Calculations on α-SrSiO<sub>3</sub> with r2SCAN (remark: without LO-TO splitting) yield a highest-frequency Γ mode without LO–TO splitting of 1149 cm⁻¹. Calculations on tetragonal Sr<sub>2</sub>Fe<sub>2</sub>OS<sub>2</sub>Cl<sub>2</sub> (I4/mmm) (uniaxial [001] strain of +1%) with v2-sregTM yield a total magnetic moment per atom of 0.89 Bohr magnetons per atom. Calculations on tetragonal Rb<sub>2</sub>MnI<sub>5</sub>Br (I4mm) with HSE03 yield a mean atomic volume of 40.3 Å3/atom. Calculations on tetragonal BaVNiSb<sub>2</sub> (I-4m2) with r2SCAN yield a total magnetic moment per atom of 0.27 Bohr magnetons per atom. With r2SCAN, we obtain for tetragonal Sr<sub>2</sub>Mn<sub>2</sub>OTe<sub>2</sub>F<sub>2</sub> (I4/mmm) (uniaxial [110] strain of -1.5%) a mean atomic volume of 20.1 Å3/atom. With PBEsol, we obtain for rhombohedral Al<sub>7</sub>P<sub>5</sub>As<sub>2</sub> (R3m) a softest optical mode frequency at q = 0 (negative if unstable) of 48.26 cm⁻¹, a relative permittivity ε<sub>r</sub> (electronic contribution, averaged over directions) of 8.625, a directionally averaged long-wavelength refractive index of 2.937 and a Δn (n<sub>e</sub> − n<sub>o</sub>) of -0.001. With WC, we obtain for tetragonal NbRh<sub>3</sub>Ge<sub>2</sub> (P4/mmm) (remark: doubtful: it includes the strain energy of another functional's geometry) a ΔE<sub>f</sub> of -0.43 eV/atom. Calculations on rhombohedral VMo<sub>2</sub>CrO<sub>6</sub> (R3) with HSE12s yield a theoretical energy gap of 0.00 eV.